| Crystal | System | Functional | Remark | Result |
|---|---|---|---|---|
| amorphous Al2O3 with 7.2 OH per nm² | reaction O-H* + WOCl4 → O-WOCl3* + HCl at a full inhibitor layer of aniline (bound by aniline + OH* → C6H6N* + H2O; 4.5 per nm²), less one molecule per cell,, 1.11 nm² cell | HSE06-D3(BJ)//r2SCAN+rVV10 | not checked against measurements; from a constrained structure, not a true saddle; its electronic state is in doubt; one patch of a glass that a learned potential made; the slab has a lower form; the true top may be higher | surface reaction barrier starting from the adsorbed state 2.01 eV |
| Si0.5Ge0.5(100)-(2×1), with one H on each dimer atom | reaction Si-H* + Hf(NEtMe)4 → Si-Hf(NEtMe)3* + HNEtMe (Hf(NEtMe)4 = tetrakis(ethylmethylamido)hafnium), 1.22 nm² cell | HSE06-D3(BJ)//r2SCAN+rVV10 | r2SCAN+rVV10 missed its lab check on barriers; crowded by its periodic images; one random arrangement of the alloy | surface reaction barrier starting from the adsorbed state 0.58 eV |
| bare TiN(100) surface | reaction MoCl5 → MoCl5* (between the inhibitors) at a full inhibitor layer of 1,2-ethanedithiol (bound by ethanedithiol → C2H5S2* + ½ H2; 3.4 per nm²), supercell area of 1.78 nm² | rev-vdW-DF2//r2SCAN+rVV10 | not checked against measurements; its electronic state is in doubt; the adsorbed precursor is ionized, so this holds only at about one per cell; the inhibitors move aside, over an unknown barrier; the reference layer relaxed to a lower form; the top may be a constrained point on the way into the layer | surface reaction barrier starting from the adsorbed state 0.45 eV |
| Mo(110) (clean surface) | reaction Ru(cymene)(chd) → Ru(chd)* + cymene* (Ru(cymene)(chd) = (1,3-cyclohexadiene)(p-cymene)ruthenium), supercell area of 1.12 nm² | rev-vdW-DF2//r2SCAN+rVV10 | r2SCAN+rVV10 missed its lab check on barriers; a higher saddle may lie on the way; crowded by its periodic images; the adsorbed molecule has a nearly broken bond | surface reaction barrier starting from the adsorbed state 2.49 eV |
| amorphous HfO2 with 6.7 OH per nm², carrying the product of O-H* + CoCp2 → O-Co(C5H5)* + CpH | reaction Co(C5H5)* + H2 → CoH(C5H5)* + H* (with that H on an atom that held the fragment), 1.19 nm² cell | rev-vdW-DF2//r2SCAN+rVV10 | not checked against measurements; one patch of a glass that a learned potential made; the precursor's own reaction is doubtful; the reference surface relaxed to a lower form | surface reaction barrier starting from the adsorbed state 0.71 eV; ΔE‡ relative to the separated reactants 0.64 eV; ΔE, separated reactants → adsorbed products, annealed surface 0.29 eV |
| alpha-cristobalite SiO2(101) with 4.9 surface OCH3 sites/nm² | reaction OMe* + MoOCl4 → MoOCl4(OMe)* (bound by one of its O in the place of that OMe), supercell area of 1.63 nm² | HSE06-D3(BJ)//r2SCAN+rVV10 | r2SCAN+rVV10 missed its lab check on barriers; an unconfirmed saddle | surface reaction barrier starting from the adsorbed state 1.40 eV; ΔE‡ relative to the separated reactants 0.64 eV |
| bare W(110) | reaction C3H7O* + H2O → iPrOH + OH* at a full inhibitor layer of isopropanol (bound by iPrOH → C3H7O* + ½ H2; 4.0 per nm²), 1.48 nm² cell | RPBE//r2SCAN+rVV10 | r2SCAN+rVV10 missed its lab check on layers' densities and losses; includes a rearrangement of the surface; the top comes before the co-reactant splits | surface reaction barrier starting from the adsorbed state 0.12 eV |
| amorphous MoO3 with 4.1 OH per nm² (a model of molybdenum's native oxide) | reaction O-H* + MoCl5 → O-MoCl4* + HCl at a full inhibitor layer of bis(dimethylamino)dimethylsilane (bound by SiMe2(NMe2)2 + H* → SiC4H12N* + C2H7N; 2.0 per nm²), 1.46 nm² cell | HSE06-D3(BJ)//r2SCAN+rVV10 | not checked against measurements; a structure isn't fully relaxed; from a constrained structure, not a true saddle; its electronic state is in doubt; one patch of a glass that a learned potential made | surface reaction barrier starting from the adsorbed state 0.69 eV |
| Co(0001) (clean surface) | reaction Hf(MeCp)2Me2 → Hf(MeCp)Me2* + MeCp* (Hf(MeCp)2Me2 = dimethylbis(methylcyclopentadienyl)hafnium), supercell area of 1.47 nm² | rev-vdW-DF2//r2SCAN+rVV10 | r2SCAN+rVV10 missed its lab check on barriers; from a constrained structure, not a true saddle | surface reaction barrier starting from the adsorbed state 1.17 eV; ΔE‡ relative to the separated reactants -0.01 eV |
| silicon (100)-(2×1) surface in which every dimer carries one NH2 group and one hydrogen atom (NH2 always on the same side of the row) | reaction Si-H* + RuO4 → Si-(RuO4·H)*, supercell area of 1.18 nm² | HSE06-D3(BJ)//r2SCAN+rVV10 | r2SCAN+rVV10 missed its lab check on barriers; a lower path may exist; a lower, reacted state exists; an electron probably moves on adsorption; its electronic state is in doubt | surface reaction barrier starting from the adsorbed state 0.14 eV |
| non-crystalline RuO2 skin on Ru(0001) carrying 3.8 OH groups per nm² (native oxide of ruthenium, modelled) | reaction C4H9S* + H2O → BuSH + OH* at a full inhibitor layer of butanethiol (bound by BuSH + OH* → C4H9S* + H2O; 3.8 per nm²), supercell area of 1.57 nm² | optB88-vdW//r2SCAN+rVV10 | r2SCAN+rVV10 missed its lab check on layers' densities and losses; a higher saddle may lie on the way; a structure isn't fully relaxed; its electronic state is in doubt; one patch of a glass that a learned potential made | surface reaction barrier starting from the adsorbed state 1.85 eV; ΔE‡ relative to the separated reactants 1.08 eV |
| Ru(10-10) (clean surface) | reaction Ru(EtCp)2 → Ru(EtCp)* + EtCp* (Ru(EtCp)2 = bis(ethylcyclopentadienyl)ruthenium), supercell area of 0.92 nm² | r2SCAN+rVV10 | this method missed its lab check on barriers; a higher saddle may lie on the way; crowded by its periodic images; its electronic state is in doubt; r2SCAN+rVV10's magnetism here may be an artefact; the adsorbed molecule has a nearly broken bond; the saddle may be that of another motion | surface reaction barrier starting from the adsorbed state 0.73 eV |
| bare cubic TaN(100), distorted | reaction BuSH → SBu* + H* (by S-H scission, with the H going to the surface's N; BuSH = butanethiol), 1.54 nm² cell | rev-vdW-DF2//r2SCAN+rVV10 | r2SCAN+rVV10 missed its lab check on barriers; a structure isn't fully relaxed; its electronic state is in doubt; the ideal slab's distortion is peculiar to this cell | surface reaction barrier starting from the adsorbed state 0.38 eV; ΔE‡ relative to the separated reactants -0.84 eV |
| amorphous Ta2O5 with 4.7 OH per nm² after the reaction O-H* + MoCp2H2 → O-MoH(C5H5)2* + H2 | reaction MoH(C5H5)2* + H2 → MoH2(C5H5)* + CpH, supercell area of 1.27 nm² | r2SCAN+rVV10 | not checked against measurements; one patch of a glass that a learned potential made; the precursor's own reaction is doubtful; the slab has a lower form | surface reaction barrier starting from the adsorbed state 1.99 eV; ΔE‡ relative to the separated reactants 1.92 eV; reaction energy with the products still adsorbed, referenced to the separated reactants 0.55 eV; net reaction energy with reactants and products at infinite separation 2.17 eV; energy of the separated products relative to the separated reactants, with surface annealing 1.95 eV; by-product desorption energy 1.62 eV |
| Cu(110) (clean surface) | reaction C5H14NSi* → CH2* + C4H12NSi* at a full inhibitor layer of (dimethylamino)trimethylsilane (bound by SiMe3(NMe2) → SiC5H14N* + ½ H2; 1.9 per nm²), supercell area of 1.08 nm² | optB88-vdW//r2SCAN+rVV10 | r2SCAN+rVV10 missed its lab check on layers' densities and losses; the saddle may be that of another motion | activation barrier 1.42 eV |
| β-Si3N4(0001) with 6.0 OH and 6.0 NH per nm², carrying the product of Ru(chd)(CO)3 → Ru(chd)(CO)2* + CO | reaction Ru(chd)(CO)2* + H2 → RuH(CO)2(chd·H)* (and then RuC8H10O2 leaves to the gas), supercell area of 1.50 nm² | ωB97M-V//r2SCAN+rVV10 | not checked against measurements; a higher saddle may lie on the way; a lower path may exist; an unconfirmed saddle; the adsorbed and transition states count from slightly different forms of the surface; the reference surface relaxed to a lower form; the saddle may be that of another motion; the slab has a lower form | surface reaction barrier starting from the adsorbed state 0.84 eV; largest barrier from a minimum on the path itself 1.09 eV |
| bare TiSi2 (C54) (001) | reaction C6H6N* + H2 → aniline + H* at a full inhibitor layer of aniline (bound by aniline → C6H6N* + H*; 4.5 per nm²), supercell area of 1.57 nm² | rev-vdW-DF2//r2SCAN+rVV10 | r2SCAN+rVV10 missed its lab check on layers' densities and losses; the slab has a lower form | surface reaction barrier starting from the adsorbed state 0.99 eV; ΔE‡ relative to the separated reactants 0.85 eV |
| amorphous WO3 with 4.1 OH per nm² (a model of tungsten's native oxide), carrying the product of O-H* + Ru(tmm)(CO)3 → O-Ru(CO)3(tmm·H)* | reaction Ru(CO)3(tmm·H)* + H2 → RuH(CO)3(tmm·H)* + H* (with that H on an atom that held the fragment), supercell area of 1.46 nm² | rev-vdW-DF2//r2SCAN+rVV10 | not checked against measurements; one patch of a glass that a learned potential made | surface reaction barrier starting from the adsorbed state 1.16 eV; ΔE‡ relative to the separated reactants 1.08 eV |
| wurtzite-structure (B4) CoO(0001) with 5.7 bridging OH per nm², standing in for the native oxide of cobalt | reaction Ru(PhEt)(Et-chd) → Ru(PhEt)* + Et-chd (Ru(PhEt)(Et-chd) = (1-ethyl-1,4-cyclohexadiene)(ethylbenzene)ruthenium), supercell area of 1.40 nm² | r2SCAN+rVV10 | this method missed its lab check on barriers; a lower path may exist; crowded by its periodic images | surface reaction barrier starting from the adsorbed state 1.31 eV |
| Pt(111) (clean surface) | reaction C4H9S* → C4H8 + SH* at a full inhibitor layer of butanethiol (bound by BuSH → C4H9S* + ½ H2; 5.4 per nm²), supercell area of 1.67 nm² | rev-vdW-DF2//r2SCAN+rVV10 | r2SCAN+rVV10 missed its lab check on layers' densities and losses; a higher saddle may lie on the way; the reference surface relaxed to a lower form | activation barrier 1.61 eV |
| hydroxylated monoclinic ZrO2 (-111) surface with a bridging OH density of 4.5 nm⁻² | reaction O-H* + Ru(EtCp)(dmpd) → O-Ru(EtCp)* + Hdmpd (Ru(EtCp)(dmpd) = (2,4-dimethylpentadienyl)(ethylcyclopentadienyl)ruthenium), supercell area of 1.33 nm² | rev-vdW-DF2//r2SCAN+rVV10 | r2SCAN+rVV10 missed its lab check on barriers | surface reaction barrier starting from the adsorbed state 1.40 eV; ΔE‡ relative to the separated reactants 0.56 eV |
| AlN(0001), with NH2 on three in four of the top Al atoms and NH3 on the rest, carrying the product of Mo(cht)(CO)3 → Mo(cht)(CO)2* + CO | reaction Mo(cht)(CO)2* + H2 → Mo(cht)(CO)2(H2) (which leaves the surface), supercell area of 1.00 nm² | r2SCAN+rVV10 | not checked against measurements; a higher saddle may lie on the way; an unconfirmed saddle; the polar slab has an unscreened field | surface reaction barrier starting from the adsorbed state 0.67 eV; ΔE‡ relative to the separated reactants 0.58 eV |